{"formula": "InGa2Sb3", "sg": "Cm", "case": "neutral Ga vacancy, 30-atom cell, from the pure elements", "xc": "SCAN", "remark": "doubtful: it includes the strain energy of another functional's geometry", "formation enthalpy [eV]": 2.50}
{"formula": "BaNbO3 (barium niobium oxide)", "sg": "P63/mmc, no. 194", "case": "La_{Ba} (site 1 of 2), sublattice concentration 1/6", "xc": "revTPSS", "remark": "doubtful: it includes the strain energy of another functional's geometry", "ΔE_sub [eV]": 0.05}
{"formula": "Nb3Mo5N8", "sg": "Pmm2", "xc": "GGA-PBE", "a-axis lattice constant [Å]": 2.890, "b [Å]": 11.51, "c-axis length [Å]": 4.995}
{"formula": "K4ZnP2 (potassium zinc phosphide)", "sg": "R-3m, no. 166", "case": "(11-20) facet, 5.6-Å-thick slab", "xc": "HSE06@PBE", "computed bandgap energy [eV]": 1.11}
{"formula": "gold(001) surface", "case": "10.2-Å-thick slab", "expt.": "Au (Fm-3m): mean surface energy 1.4 J/m² (solid-vapor)", "xc": "PBE+D3", "remark": "doubtful: it includes the strain energy of another functional's geometry", "surface energy per unit area [J/m2]": 1.93}
{"formula": "sulvanite-type copper tantalum sulfide", "sg": "P-43m, no. 215", "xc": "PET-OMAD-S+D3(BJ) (machine-learned potential)", "formation enthalpy [eV per atom]": -0.61}
{"formula": "trigonal tellurium(10-11) surface", "sg": "P3121, no. 152", "case": "18.9-Å-thick slab", "xc": "rSCAN", "remark": "doubtful: it includes the strain energy of another functional's geometry", "surface energy per unit area [J/m2]": 0.31}
{"formula": "chalcopyrite silver gallium telluride", "case": "Sn_{Ga}, sublattice concentration 1/8", "xc": "r²SCAN", "a-axis lattice constant [Å]": 6.422, "c-axis length [Å]": 12.20, "mean dopant–neighbour distance over the 4 closest atoms [Å]": 2.899, "change in average atomic volume [%]": 2.292}
{"formula": "Ba2F2BrCl", "sg": "P4mm", "case": "neutral H interstitial, 24-atom cell", "xc": "HSE06@PBE", "computed E_LUMO − E_HOMO [eV]": 2.954, "net spin magnetization integrated over the cell [μB]": 1, "largest atomic spin magnetic moment [μB]": 0.220}
{"formula": "CsLiCrO4", "sg": "F-43m", "case": "(110) surface, 5.8 Å film", "xc": "PBE0", "remark": "doubtful", "computed direct gap Eg,dir [eV]": 5.197}
{"formula": "beta-tin nitride", "sg": "P63/m, no. 176", "xc": "GGA-PBE", "remark": "doubtful: the gap is so narrow that the bands may be inverted", "hole eff. mass (directional harmonic avg.) [m_0]": 3.129}
{"formula": "Hf-Ti-Ni-Sn compound HfTi2Ni3Sn3", "sg": "Imm2, no. 44", "xc": "GGA-PBEsol", "remark": "doubtful", "electron effective mass m* [m_0]": 0.69}
{"formula": "Ta-V-Os compound Ta2VOs", "sg": "Fm-3m, no. 225", "case": "v_{Ta}⁰, relative to the pure elements, supercell of 32 atoms", "xc": "GGA-PBE", "formation enthalpy [eV]": 4.41}
{"formula": "In4NSb3", "sg": "P-4m2, no. 115", "xc": "revPBE", "average DOS within approximately ±0.4 eV of the Fermi level [states/eV per atom]": 0.220}
{"formula": "Al3P2As", "sg": "Cm, no. 8", "case": "S_{P} (site 2 of 4), S doping level: 25%", "xc": "mBJ", "computed largest gap near EF [eV]": 1.998, "computed E_LUMO − E_HOMO [eV]": 0.000}
{"formula": "Co-Ni-Cu compound CoNiCu", "sg": "Imm2, no. 44", "case": "(100) facet, 6.1-Å-thick slab", "xc": "GGA-PBE", "work function [eV]": 4.44}